First-principles data

When manganese solute at the Σ3[1-10](111) symmetrical tilt grain boundary in body-centered cubic molybdenum (replacing the most tightly squeezed molybdenum atom, one solute atom for every 0.69 nm²) is calculated with r²SCAN (remark: this method missed its lab check), the ΔE_seg (bulk Mo substitutional reference, negative = exothermic segregation) is -0.56 eV.